DFT results

Within r2SCAN+rVV10, an AlCsCl₄(001) slab (space group Pnma, orthorhombic) (outermost layer Cl, subsurface Cl and CsCl₂) is found to have a calculated E_gap at the surface of 6.06 eV.
a Si₂SeS₃(401̄) slab (space group Cm, monoclinic) (outermost layer S, subsurface Se, from the bulk band edges) was studied in r2SCAN+rVV10, where its ionization energy equals 6.2 eV.
Within r2SCAN with HSE06 band edges, Cl_O in Lu₂Si₂O₇ (space group C2/m, monoclinic) (site 8j at 0.24 0.15 0.22, in the growth that favours it most) is found to have a defect formation energy at mid-gap of 1.59 eV.
A neutral Ti vacancy in TiSnO4 (space group Cm) (site 2a at 0.34 0 0.82, Ti-rich) was studied in r²SCAN, where its energy of formation equals 14.7 eV.